First-principles data

formula	space group	system	theory	remark	result
amorphous In-Ga-Zn oxide (In:Ga:Zn = 2:1:1)	-	In atom (bonded to 5 O; 3.99 Å from the defect) at an O vacancy holding one H (charge -1; as H on metal; the missing O was bonded to 3 In and 1 Zn; nearest metals In at 2.0 Å, In at 2.1 Å, Zn at 2.3 Å, In at 2.5 Å and Zn at 3.3 Å)	LAK on r2SCAN geometries	such values missed their lab check, which had only other elements; a learned potential made the glass; it may ionize in a larger cell; metals trap two of the electrons, and in HSE06 such forms are almost never as stable as charge +1; includes a lasting rearrangement of the glass	¹¹⁵In NQCC (C_Q) 199 MHz
amorphous InGaZnO4 of low density (5.53 g/cm³)	-	O atom (bonded to 2 In, 1 Ga and 1 Zn; 3.25 Å from the defect) at an O vacancy holding two H (charge 0; as two H on metals; the missing O was bonded to 1 In, 1 Ga and 1 Zn; nearest metals Zn at 2.6 Å, In at 2.6 Å, Ga at 2.7 Å, Zn at 2.9 Å and Zn at 3.2 Å)	DFT (r2SCAN)	not checked against measurements; a learned potential made the glass; with the core hole its sign may differ	O 1s BE shift (initial state only) vs. mean O BE of the defect-free film 0.20 eV; initial-state contribution to the O 1s binding energy shift, referenced to the same atom with no defect present -0.08 eV
AlCpI2 adsorbed on Al/Sc-terminated Al3Sc(111)	-	-	r2SCAN+rVV10//rev-vdW-DF2	the same calculation in rev-vdW-DF2 missed its lab check	chemisorption or physisorption energy (negative if bound) -2.38 eV; formation energy relative to Al(s), CH4(g), HI(g) and H2(g) 2.07 eV
SiCH3(ads) on CoSi2(111) with Si termination	-	-	rev-vdW-DF2	this method missed its lab check	formation energy relative to CH4(g), SiH4(g) and H2(g) -0.54 eV
ZrSi2	Cmcm	(110) surface, outer planes as cut: Si/Si/Si/Zr at depths of 0.0/0.4/1.1/1.6 Å, axes: 3.7 × 14.8 × 3.7 Å	optB88-vdW//rev-vdW-DF2	not checked against measurements	specific surface energy (at mid-range chemical potentials) 1.70 J m-2
reaction H2* → 2 H* on Sc/Si-terminated ScSi(010) (axes c < a < b)	-	-	harmonic transition-state theory on optB88-vdW//rev-vdW-DF2	the same calculation in rev-vdW-DF2 missed its lab check on barriers; the program warned about an electronic state	log10 k_fwd (s⁻¹) at 200 °C 7.3; log10 k_fwd (s⁻¹) at 300 °C 8.1; log10 k_fwd (s⁻¹) at 400 °C 8.7; log10 of the reverse reaction rate per site in s⁻¹ at unit coverages and 300 °C 3.7; log₁₀ of the surface reaction probability per collision from the gas phase at 300 °C -3.9
α-quartz silicon(IV) oxide	-	P–N complex (P_Si–N_O), charge -1, spin 1/2, about C1 symmetry, nucleus: Si with 4 O at 1.60 to 1.62 Å, 2.99 Å from the atom with the most spin	DD-PBE0 on HSE06 geometries	this charge is never the stable one	Voronoi spin population of the atom 0.000 electrons
Si(001)-(2×1):Cl	-	reaction Ge2H6(g) + Cl* → GeH3* + GeH3Cl(g) (exchange with a surface group; the two bonds swap partners) at a surface Si atom, in-plane supercell area 2.36 nm²	HSE06-D3(BJ)//r2SCAN+rVV10	not checked against measurements; includes a rearrangement after desorption	effective energy barrier including the desorption step (largest climb from any state to any later state) 2.37 eV
rutile germanium(IV) oxide	P42/mnm	In substitutional on Ge, direction-averaged, q = -1, n_def = 1e20 cm⁻³, carrier-phonon scattering not included	r2SCAN + T-matrix and Boltzmann transport	this method missed its lab check on dopants that give free carriers; the defect's scattering is probably a little low	lattice thermal conductivity suppression (1 − κ_L/κ_L,0) at room temperature 22 %; added lattice thermal resistivity Δ(1/κ_L) at room temperature 5.2 m K/kW
dissociation of adsorbed SiH3CH3 into adsorbed SiH2CH3 and H on W(110)	-	-	optB88-vdW//rev-vdW-DF2	not checked against measurements	ΔE_rxn (species adsorbed separately) -0.34 eV
monoclinic (P21/c) Hf0.5Zr0.5O2 with Mg on 3.12% of the cation sites and compensating vacancies on 1.56% of the O sites	-	clamped to the polar phase's (111) plane at -2% biaxial strain, in its own lowest orientation, one quasi-random Zr16Hf15MgO63 cell	HSE06 on r2SCAN+rVV10 geometries	not checked against measurements; the monoclinic phase is strongly distorted	computed E_gap (counting any defect levels) 5.52 eV
Σ19 (331)[1-10] symmetric tilt grain boundary in diamond-cubic C	-	-	DFT-PBEsol	from thin grains and few k-points, so it can be tenths of an eV off	highest occupied eigenvalue relative to the bulk VBM -0.13 eV; lowest unoccupied level minus the bulk CBM -0.44 eV
electron-impact ion-pair formation from gas-phase C2HF giving C2H⁺ and F⁻	-	parent molecule: fluoroacetylene	r2SCAN-D4//ωB97X-D3(BJ)	not checked against measurements	thermochemical threshold E_th(0 K) 13.59 eV
NH3 adsorbed on 4H-SiC(0001), with one H on each top Si atom	-	coverage 1.02 per nm², intact	r2SCAN+rVV10	-	Bader net charge on the adsorbed molecule or its fragments 0.00 e; vacuum energy level shift on adsorption -0.02 eV
wurtzite gallium mononitride	P63mc	Cu substitutional on Ga, net magnetization 3 μB (q = +1), 2 μB (q = 0)	HISS + one-dimensional multiphonon theory with HSE06 coupling	the carrier changes its orbital on the way; near or past the s-wave limit, so it only shows fast capture; such values missed their lab check badly, and real capture can be far faster	direct multiphonon hole capture cross-section at room temperature, charge state 0 3.6e-14 cm²
clean Pt(111) surface	-	surface Pt atom (bonded to 9 Pt, and to O of the adsorbate; 0.1 Å above the adsorbate-free surface's top heavy atom) beside the adsorbed product of the step MoO2Cl2 → MoO2Cl* + Cl*, adsorbed at an areal density of 0.94/nm²	r2SCAN+rVV10	the program warned about the relaxation's electronic state; the product may have lower forms	smallest bond length d(Pt–Pt) 2.71 Å; largest bond length d(Pt–Pt) 2.94 Å; Pt–O bond length to the adsorbate 2.11 Å